First-principles data

Crystal	Case	Functional	Remark	ν̃_harm [cm-1]
amorphous InGaZnO4 with 6.9 OH per nm²	band of the O-H stretch of hydrogen-bonded OH bonded to Al and In (one mode per cell) at the reacting site before the step O-AlCl2* + H2O → O-AlCl(OH)* + HCl (earlier: AlCl3 monomer binds at O-H and loses Cl as HCl), 1.2 nm² cell	rev-vdW-DF2	such values missed their lab check in r2SCAN+rVV10; one small patch, and a learned potential made the glass	2938